Simulation summary

The reaction Hf(OCH3)3* + F* + Si(CH3)3(OCH3)(g) → Hf(OCH3)4* + SiF(CH3)3(g) at a top Hf atom (originally bonded to 6 F; already out on the surface, 6.3 Å from its lattice site) on fluorinated monoclinic HfO2(-111), with 18.3 F per nm² (in a rebuilt form of the surface, 1.31 nm² cell) was studied in ωB97M-V//r2SCAN+rVV10 (remark: not checked against measurements; includes a rearrangement of the surface; the surface has many rebuilt forms, and lower ones may exist; the surface is metastable, as it has a lower form), where its energy change on ligand uptake equals -0.34 eV.
The reaction Ga* + CH3CN(g) → Ga(CH3CN)* at a top Ga atom (originally bonded to 5 F) on GaF₃(01-12) slab at its fivefold-coordinated site (in-plane supercell area: 2.01 nm2) was studied in ωB97M-V//r2SCAN+rVV10 (remark: not checked against measurements), where its energy change on ligand uptake equals -1.83 eV.
The reaction Zn* + THF(g) → Zn(THF)* at a top Zn atom (originally bonded to 5 F) on ZnF2(110) (1.65 nm² cell) was studied in HSE06-D3(BJ)//r2SCAN+rVV10 (remark: not checked against measurements), where its energy change on ligand uptake equals -1.34 eV.
The reaction In* + F* + Hdmae(g) → In(dmae)* + HF(g) (dmae = 2-dimethylaminoethoxide) at a top In atom (originally bonded to 3 O and 3 F) on fluorinated bixbyite In2O3(111), with 3.4 F per nm² (1.78 nm² cell) was studied in HSE06-D3(BJ)//r2SCAN+rVV10 (remark: not checked against measurements), where its energy change on ligand uptake equals -0.74 eV.
Within rev-vdW-DF2//r2SCAN+rVV10, the reaction Ti* + Hdmae(g) → Ti(dmae)* + H* (on O) (dmae = 2-dimethylaminoethoxide) at a top Ti atom (originally bonded to 5 O) on bare r-TiO₂(110) (r = rutile) (in-plane supercell area: 1.15 nm2) (remark: not checked against measurements; sensitive to the slab's thickness) is found to have an energy change on ligand uptake of -1.93 eV.
The reaction Y* + CO(g) → Y(CO)* at a top Y atom (originally bonded to 3 O and 3 F) on fluorinated (111) surface of cubic bixbyite Y₂O₃, 3.1 F atoms/nm² (in-plane supercell area: 1.94 nm2) was studied in rev-vdW-DF2//r2SCAN+rVV10 (remark: not checked against measurements; a state may be metastable), where its energy change on ligand uptake equals -0.16 eV.
Within HSE06-D3(BJ)//r2SCAN+rVV10, the reaction Hf* + F* + HNMe2(g) → Hf(NMe2)* + HF(g) at a top Hf atom (originally bonded to 6 F) on HfF₄(-111) (in-plane supercell area: 1.78 nm2) (remark: not checked against measurements) is found to have an energy change on ligand uptake of 0.68 eV.
Within RPBE//r2SCAN+rVV10, the reaction Zr(HCOO)* + F* + HCOOH(g) → Zr(HCOO)2* + HF(g) at the added Zr atom (originally bonded to 6 F) on β-ZrF₄(100) plus one ZrF₄ formula unit (in-plane supercell area: 1.54 nm2) (remark: not checked against measurements) is found to have an energy change on ligand uptake of 0.23 eV.
The reaction Hf(acac)2* + F* + Hacac(g) → Hf(acac)3* + HF(g) at a top Hf atom (originally bonded to 6 F) on amorphous HfOF₂ (in-plane supercell area: 1.39 nm2) was studied in r2SCAN+rVV10 (remark: not checked against measurements; a state may be metastable; crowded by its periodic images; one site of one small amorphous model), where its energy change on ligand uptake equals -0.20 eV.
Within r2SCAN+rVV10, the reaction Al* + F* + CH3SH(g) → Al(SCH3)* + HF(g) at a top Al atom (originally bonded to 3 F and 3 O) on α-Al₂O₃(0001) slab with a fluorinated surface holding 10.2 F per nm² (rebuilt surface, 1.37 nm² simulation cell) (remark: not checked against measurements; the surface has many rebuilt forms, and lower ones may exist) is found to have an energy change on ligand uptake of 0.01 eV.
The reaction Sc(NMe3)* + NMe3(g) → Sc(NMe3)2* at a top Sc atom (originally bonded to 5 F) on ScF₃(100) slab at its fivefold-coordinated site (in-plane supercell area: 1.62 nm2) was studied in r2SCAN+rVV10 (remark: not checked against measurements; a state may be metastable; includes a rearrangement of the surface), where its energy change on ligand uptake equals 0.34 eV.
Within RPBE//r2SCAN+rVV10, the reaction Cu(py)* + pyridine(g) → Cu(py)2* (py = pyridine) at a top Cu atom (originally bonded to 3 I) on CuI(110) (1.52 nm² cell) (remark: not checked against measurements; a state may be metastable; crowded by its periodic images; includes a rearrangement of the surface) is found to have an energy change on ligand uptake of 0.12 eV.
The reaction Al(CO)* + CO(g) → Al(CO)2* at a top Al atom (originally bonded to 5 F) on α-AlF₃(11-20) (in-plane supercell area: 1.39 nm2) was studied in ωB97M-V//r2SCAN+rVV10 (remark: not checked against measurements; a state may be metastable), where its energy change on ligand uptake equals 0.18 eV.
The reaction Cu(PMe3)* + PMe3(g) → Cu(PMe3)2* at a top Cu atom (originally bonded to 3 Br) on CuBr(110) (in-plane supercell area: 1.78 nm2) was studied in r2SCAN+rVV10 (remark: not checked against measurements; a state may be metastable; the whole slab distorted, so it may not be the real surface), where its energy change on ligand uptake equals -1.21 eV.
Within ωB97M-V//r2SCAN+rVV10, the reaction Ni* + F* + CH3OH(g) → Ni(OCH3)* + HF(g) at a top Ni atom (originally bonded to 5 F) on NiF₂(110) (in-plane supercell area: 1.20 nm2) (remark: not checked against measurements) is found to have an energy change on ligand uptake of -0.04 eV.
The reaction Mn* + dmpe(g) → Mn(dmpe)* (dmpe = 1,2-bis(dimethylphosphino)ethane) at a top Mn atom (originally bonded to 5 Cl) on MnCl₂(10-14) (in-plane supercell area: 1.58 nm2) was studied in rev-vdW-DF2//r2SCAN+rVV10 (remark: not checked against measurements), where its energy change on ligand uptake equals -1.91 eV.
Within r2SCAN+rVV10, the reaction La(CH3COO)2* + CH3COOH(g) → La(CH3COO)3* + H* (on O) at a top La atom (originally bonded to 6 O) on pristine (0001) facet of h-La₂O₃ (in-plane supercell area: 1.20 nm2) (remark: not checked against measurements; a state may be metastable) is found to have an energy change on ligand uptake of -2.27 eV.
The reaction Y(HCOO)2* + F* + HCOOH(g) → Y(HCOO)3* + HF(g) at a top Y atom (originally bonded to 8 F) on YF3(010) (1.66 nm² cell) was studied in HSE06-D3(BJ)//r2SCAN+rVV10 (remark: not checked against measurements; a state may be metastable), where its energy change on ligand uptake equals -0.10 eV.
Within rev-vdW-DF2//r2SCAN+rVV10, the reaction Ni* + THF(g) → Ni(THF)* at the added Ni atom (originally bonded to 4 Cl) on NiCl₂(10-14) carrying one additional NiCl₂ formula unit (in-plane supercell area: 1.44 nm2) (remark: not checked against measurements) is found to have an energy change on ligand uptake of -1.17 eV.
The reaction Sn(NH3)* + NH3(g) → Sn(NH3)2* at a top Sn atom (originally bonded to 6 F) on SnF₄(001) (in-plane supercell area: 1.65 nm2) was studied in ωB97M-V//r2SCAN+rVV10 (remark: not checked against measurements), where its energy change on ligand uptake equals -0.98 eV.
Within HSE06-D3(BJ)//r2SCAN+rVV10, the reaction Pb(CH3)* + F* + CH4(g) → Pb(CH3)2* + HF(g) at a top Pb atom (originally bonded to 7 F) on β-PbF2(111) (1.35 nm² cell) (remark: not checked against measurements; may include a rearrangement of the surface) is found to have an energy change on ligand uptake of 1.88 eV.
The reaction Zr(N2H4)* + N2H4(g) → Zr(N2H4)2* at the added Zr atom (originally bonded to 6 F) on β-ZrF₄(100) plus one ZrF₄ formula unit (in-plane supercell area: 1.54 nm2) was studied in RPBE//r2SCAN+rVV10 (remark: not checked against measurements; a state may be metastable), where its energy change on ligand uptake equals -0.63 eV.
The reaction Ag* + Cl* + HI(g) → AgI* + HCl(g) at a top Ag atom (originally bonded to 4 Cl) on AgCl(100) (in-plane supercell area: 1.81 nm2) was studied in ωB97M-V//r2SCAN+rVV10 (remark: not checked against measurements; the whole slab distorted, so it may not be the real surface), where its energy change on ligand uptake equals -0.65 eV.
Within RPBE//r2SCAN+rVV10, the reaction Pd* + THF(g) → Pd(THF)* at a top Pd atom (originally bonded to 4 Cl) on α-PdCl₂(110) (in-plane supercell area: 1.55 nm2) (remark: not checked against measurements; a state may be metastable) is found to have an energy change on ligand uptake of 0.57 eV.
Within RPBE//r2SCAN+rVV10, the reaction Sr* + F* + Hdmae(g) → Sr(dmae)* + HF(g) (dmae = 2-dimethylaminoethoxide) at a top Sr atom (originally bonded to 7 F) on SrF₂(111) (in-plane supercell area: 1.29 nm2) (remark: not checked against measurements) is found to have an energy change on ligand uptake of 1.03 eV.
The reaction La* + Cl* + C2H6(g) → La(C2H5)* + HCl(g) at a top La atom (originally bonded to 8 Cl) on LaCl₃(10-10) (in-plane supercell area: 1.96 nm2) was studied in rev-vdW-DF2//r2SCAN+rVV10 (remark: not checked against measurements), where its energy change on ligand uptake equals 2.76 eV.
The reaction Ga* + F* + HCOOH(g) → Ga(HCOO)* + HF(g) at a top Ga atom (originally bonded to 3 N and 3 F) on (0001) surface of GaN with an F : top-Ga ratio of 3 : 4 (in-plane supercell area: 1.40 nm2) was studied in ωB97M-V//r2SCAN+rVV10 (remark: not checked against measurements; the polar slab has an unscreened field), where its energy change on ligand uptake equals -1.43 eV.
Within r2SCAN+rVV10, the reaction Mg* + PF3(g) → Mg(PF3)* at a top Mg atom (originally bonded to 5 Cl) on MgCl2(10-14) (1.56 nm² cell) (remark: not checked against measurements) is found to have an energy change on ligand uptake of -0.43 eV.
Within HSE06-D3(BJ)//r2SCAN+rVV10, the reaction FeCl* + F* + HCl(g) → FeCl2* + HF(g) at a top Fe atom (originally bonded to 5 F) on FeF₃(01-12) slab at its fivefold-coordinated site (in-plane supercell area: 1.33 nm2) (remark: not checked against measurements; a state may be metastable) is found to have an energy change on ligand uptake of 0.28 eV.
The reaction CdI* + F* + HI(g) → CdI2* + HF(g) at a top Cd atom (originally bonded to 7 F) on CdF₂(111) (in-plane supercell area: 1.50 nm2) was studied in r2SCAN+rVV10 (remark: not checked against measurements; a state may be metastable), where its energy change on ligand uptake equals -1.05 eV.
Within rev-vdW-DF2//r2SCAN+rVV10, the reaction CoCl2* + CO(g) → CoCl2(CO)* at a top Co atom (originally bonded to 5 O) on clean CoO(100) (in-plane supercell area: 1.42 nm2) (remark: not checked against measurements; a state may be metastable; another spin state is close in energy; its electronic state is in doubt) is found to have an energy change on ligand uptake of -1.42 eV.
The reaction Cr(HCOO)2* + HCOOH(g) → Cr(HCOO)3* + H* (on O) at a top Cr atom (originally bonded to 5 O) on clean Cr₂O₃(01-12) (in-plane supercell area: 1.32 nm2) was studied in RPBE//r2SCAN+rVV10 (remark: not checked against measurements; a state may be metastable; the last uptake includes an O atom's return to its site), where its energy change on ligand uptake equals -0.97 eV.